Calculated properties

compound	symmetry	system	functional	remark	result
CLiRu3	Pm-3m	-	r2SCAN	without LO-TO splitting	highest phonon wavenumber at q = 0 (without LO–TO splitting) 509 cm^-1
As5Bi3Te6	Pm	ε_biax = +2% in the (001) plane	r2SCAN	-	atomic volume 30.8 Å³ per atom
CrPPt6	P4/mmm	-	PBEsol	-	DOS near EF (about ±0.2 eV) 1.154 states/eV per atom; spin polarisation in the vicinity of the Fermi level 37.73 %; maximum local spin moment 2.749 μ_B
LaP2Zr	R-3m	-	r2SCAN	-	DOS near EF (about ±0.2 eV) 0.390 states/eV per atom; average Fermi velocity 6.121 10⁵ m/s
ReSTe	P63mc	-	LDA	-	formation energy from the elements -0.12 eV atom⁻¹
C20H16Br4InS8Se8	P-1	at 2 GPa	r2SCAN+D3(BJ)	-	atomic volume 14.3 Å³ per atom
CoI3	C2/m	-	LDA	-	shear modulus (VRH average) 15.86 GPa; Young's modulus (Voigt–Reuss–Hill average) 39.68 GPa; Voigt-Reuss-Hill Poisson ratio ν_VRH 0.251
LaLu3O9Y2	Cm	-	HSE06	-	calculated bandgap energy 5.43 eV